DFT results

At the HSE06 level, As_Se in tetragonal Al2MgSe4 (P-42m) (1 in 16) shows a calculated largest eigenvalue gap in the neighborhood of the Fermi level of 1.631 eV, a calculated energy gap between occupied and unoccupied states of 1.631 eV, a total spin moment ms of the cell of 1 μ_B and a maximum site-projected spin moment of 0.425 μ_B.
According to r2SCAN, Nb_Zr (site 3 of 3) in orthorhombic Zr3HfC2N2 (Pmm2) (1 in 12) has a N(E) within ~0.4 eV of EF of 0.252 states/eV per atom.
At the SevenNet-0 (machine-learned potential) level, a neutral Au vacancy (next to 2 Ag, 3 Au and 7 Zn) in Au5Ag2Zn5 (C2/m) (36-atom cell, from the pure elements) shows a defect formation energy of 0.7 eV.
At the HSE06 level, N_i^0 in orthorhombic In3RhMg2 (Pmma) (24-atom cell) shows a N(E) within ~0.4 eV of EF of 0.258 states/eV per atom.
According to vdW-DF-cx, a (110) slab of cubic AlMo2Ti (F-43m) (8.8 Å film) (remark: doubtful: it includes the strain energy of another functional's geometry) has an E_surf of 2.5 J/m².
At the PBEsol level, the (100) surface of SrPt2GaAl (I-4m2) (6.3 Å film) shows a N(E) within ~0.2 eV of EF of 0.464 states/eV per atom.
According to PBEsol, rhombohedral Cd3Mg2S4Se (R3m) has a V/N of 24 Å³ per atom.
According to bond-order (force field), tetragonal ordered CdSe0.8Te0.2 (I-4) has a bulk modulus B0 of 47 GPa.
According to r2SCAN+D3(BJ), V_O^0 (2-fold site) in orthorhombic Sn2MgO3 (Pmmn) (24-atom cell) has a total spin moment ms of the cell of 0.000 μ_B and a maximum site-projected spin moment of 0.000 μ_B.
At the WC level, a neutral Rh-on-Sb antisite in RhGaSb (F-43m) (24-atom cell, from the pure elements) (remark: doubtful: it includes the strain energy of another functional's geometry) shows a defect formation energy of 1.2 eV.
According to PET-MAD-S 1.6 (machine-learned potential), trigonal Al2NbHf3 (P-3m1) has a bulk modulus B0 of 119 GPa.
At the r2SCAN level, a (110) slab of tetragonal NiIr4Y5 (P4/mmm) (4.7 Å film) shows a workfunction of 3.2 eV.